Simulation summary

compound & symmetry & method & DMFT-calculated solar absorptivity at a film thickness of 200 nm [%] \\
\hline
MgVO3 & Cmcm & r2SCAN+DMFT at 600 K with no U on the anions & 25.5 \\